DFT results

Y₃Rh₄Sn₄ (space group Immm) was studied in r2SCAN, where its unscreened free-electron (Drude) plasma energy equals 3.25 eV, its minimum unscreened plasma energy over polarizations equals 2.03 eV, its lowest plasmon excitation energy equals 14.35 eV, its plasmonic quality factor −ε1/ε2 at 633 nm equals 0.10, its solar absorptivity of the opaque material equals 45 % and its visible light transmission (VLT) through a 10 nm film equals 35 %.

Within r2SCAN, Ba2Pd3AgGe4 (space group P-4m2) is found to have an unscreened free-electron (Drude) plasma energy of 4.32 eV, a minimum unscreened plasma energy over polarizations of 2.90 eV, a lowest plasmon excitation energy of 11.96 eV, a plasmonic quality factor −ε1/ε2 at 633 nm of 0.85, a solar absorptivity of the opaque material of 36 % and a visible light transmission (VLT) through a 10 nm film of 43 %.

YPdIn₅ (space group P4/mmm) was studied in r2SCAN, where its unscreened free-electron (Drude) plasma energy equals 5.71 eV, its minimum unscreened plasma energy over polarizations equals 4.28 eV, its lowest plasmon excitation energy equals 12.00 eV, its plasmonic quality factor −ε1/ε2 at 633 nm equals 0.35, its solar absorptivity of the opaque material equals 33 % and its visible light transmission (VLT) through a 10 nm film equals 18 %.

La₆Ga₅Al (space group Immm) was studied in r2SCAN, where its unscreened free-electron (Drude) plasma energy equals 3.42 eV, its minimum unscreened plasma energy over polarizations equals 3.27 eV, its lowest plasmon excitation energy equals 12.44 eV, its plasmonic quality factor −ε1/ε2 at 633 nm equals 0.12, its solar absorptivity of the opaque material equals 37 % and its visible light transmission (VLT) through a 10 nm film equals 17 %.

Sc₂NiSi₃ (space group Fmmm) was studied in r2SCAN, where its unscreened free-electron (Drude) plasma energy equals 3.47 eV, its minimum unscreened plasma energy over polarizations equals 3.24 eV, its lowest plasmon excitation energy equals 17.09 eV, its solar absorptivity of the opaque material equals 49 %, its visible light transmission (VLT) through a 10 nm film equals 25 % and its spectral width of the hyperbolic regime equals 0.00 eV.

Sc₃Ag₃Au₂ (space group P6̄2m) was studied in r2SCAN, where its unscreened free-electron (Drude) plasma energy equals 3.26 eV, its minimum unscreened plasma energy over polarizations equals 2.87 eV, its lowest plasmon excitation energy equals 10.89 eV, its plasmonic quality factor −ε1/ε2 at 633 nm equals 0.42, its solar absorptivity of the opaque material equals 38 % and its visible light transmission (VLT) through a 10 nm film equals 35 %.

Pt5PbSi (space group P4/mmm) was studied in r2SCAN, where its unscreened free-electron (Drude) plasma energy equals 2.91 eV, its minimum unscreened plasma energy over polarizations equals 2.70 eV, its lowest plasmon excitation energy equals 18.40 eV, its plasmonic quality factor −ε1/ε2 at 633 nm equals 0.03, its solar absorptivity of the opaque material equals 39 % and its visible light transmission (VLT) through a 10 nm film equals 13 %.

Within r2SCAN, Y2Rh2ZnAl (space group Ibam) is found to have an unscreened free-electron (Drude) plasma energy of 3.76 eV, a minimum unscreened plasma energy over polarizations of 2.66 eV, a lowest plasmon excitation energy of 13.63 eV, a plasmonic quality factor −ε1/ε2 at 633 nm of 0.46, a solar absorptivity of the opaque material of 37 % and a visible light transmission (VLT) through a 10 nm film of 30 %.